Calculated properties

At the DFT (PBEsol) level, Au1 Ga2 in Pbca (constrained to the AuSn2 lattice) shows an electronic density of states near the Fermi level (within about 0.4 eV) of 0.468 states/eV per atom.

At the MS-B86bl level, Ba3MoN3 in Cmcm shows an electronic density of states near the Fermi level (within about 0.4 eV) of 0.388 states/eV per atom.

According to DFT (r2SCAN), Mo2 Ru1 Ta1 W2 in I4/mmm has an electronic density of states near the Fermi level (within about 0.4 eV) of 0.904 states/eV per atom.

At the HLE17 level, Al2 B1 C1 Zr6 in R-3m shows an electronic density of states near the Fermi level (within about 0.4 eV) of 0.554 states/eV per atom.

According to DFT-LDA, Nb1 O8 Ti3 in Cmmm has an electronic density of states near the Fermi level (within about 0.4 eV) of 0.747 states/eV per atom, a spin polarisation in the vicinity of the Fermi level of 18.45 % and a largest on-site spin moment of 0.116 μB.

At the DFT-LDA level, ordered Zr0.75Ti0.25Sb in P-3m1 shows an electronic density of states near the Fermi level (within about 0.4 eV) of 0.579 states/eV per atom.

According to DFT (PBEsol), Cu2 Ge1 in Pnma has an electronic density of states near the Fermi level (within about 0.4 eV) of 0.310 states/eV per atom and a relative energy vs. the Fm-3m polymorph of -96.62 meV per atom.

At the hybrid DFT (HSE06) level, ordered Sr0.25Ca1.75Ni in P1 ((100)-plane biaxial strain: +1.5%) shows an electronic density of states near the Fermi level (within about 0.4 eV) of 0.559 states/eV per atom, a total energy per atom referenced to zero strain of 1.857 meV per atom and an avg. in-plane stress (+ = tension) of 0.623 GPa.

At the DFT (PBEsol) level, Ba1 Bi1 O6 Pt1 in P-31c (remark: doubtful: the average over energy may be far from the value at the Fermi level itself, and can even change the other way) shows an electronic density of states near the Fermi level (within about 0.4 eV) of 0.622 states/eV per atom.

According to DFT (r2SCAN), B4 In2 P3 Sb3 in P3m1 has an electronic density of states near the Fermi level (within about 0.4 eV) of 0.169 states/eV per atom.

At the DFT (PBEsol) level, Zr3Ir4Ge4 in Immm shows an electronic density of states near the Fermi level (within about 0.4 eV) of 0.483 states/eV per atom.

According to GFN1-xTB (tight binding), NbMoS4 in P-3m1 (remark: doubtful: it relaxed to a cell whose proportions differ from the given one's by over 8%) has an electronic density of states near the Fermi level (within about 0.4 eV) of 0.464 states/eV per atom.

At the mBEEF level, Al1 La2 in Pnma shows an electronic density of states near the Fermi level (within about 0.4 eV) of 0.851 states/eV per atom.

According to AM05, Ge1 Pt1 Sr1 in P2_13 has an electronic density of states near the Fermi level (within about 0.4 eV) of 0.271 states/eV per atom.

At the r2SCAN+rVV10 level, MgMnCoPt in P-42m (+1% biaxial strain in the (100) plane) shows an electronic density of states near the Fermi level (within about 0.4 eV) of 0.626 states/eV per atom, a spin polarisation in the vicinity of the Fermi level of -38.64 % and a largest on-site spin moment of 3.748 μB.

At the PBEsol+D3(BJ) level, C10H4Bi2S2 in P2_1/c ((001)-plane biaxial strain: +1%) shows an electronic density of states near the Fermi level (within about 0.4 eV) of 0.100 states/eV per atom.